Simulation summary

At the r2SCAN meta-GGA level, CaAl2ThO6 [Pmc21] shows a calculated least direct gap of 5.12 eV.